DFT results

r2SCAN+rVV10 predicts that Ge(111) capped by a monolayer of H, one on each topmost Ge (1.25 nm² cell) has a slab VBM vs. vacuum of -4.54 eV and a LUMO level of the slab relative to vacuum of -3.73 eV.